We ran r2SCAN+U on the Sr$_{15}$BeCo$_8$Nb$_8$O$_{48}$(0 1 1) surface (P1, No. 1) (no spin) and found that its surface energy per unit area is 1.33 J/m^2.

When the HfTiNbC$_3$(1 0 3) surface (Imm2, No. 44) is calculated with r²SCAN, the surface energy per unit area is 1.63 J/m^2.

We ran r2SCAN+rVV10 on the (102) surface of ScZrSe6 (Pm) and found that its surface energy per unit area is 0.34 J/m^2.

When the Fe$_3$GaSi$_2$(10$\bar{1}$3) surface (P$\bar{3}$m1, No. 164) (no spin) is calculated with r²SCAN, the surface energy per unit area is 2.29 J/m^2.

We ran r²SCAN on the Mg$_8$Be$_7$SnTe$_{16}$(1 1 4) surface (I$\bar{4}$, No. 82) and found that its surface energy per unit area is 0.29 J/m^2.

We ran r2SCAN+U+rVV10 on the NiSc$_4$O$_8$(1 1 2) surface (Cmmm, No. 65) (no spin) and found that its surface energy per unit area is 0.50 J/m^2.

When the C15 GdNi$_2$(3 3 1) surface is calculated with r²SCAN, the surface energy per unit area is 1.54 J/m^2.

When the Eu$_3$InO(1 0 0) surface (Pm$\bar{3}$m, No. 221) is calculated with r2SCAN+rVV10, the surface energy per unit area is 0.83 J/m^2.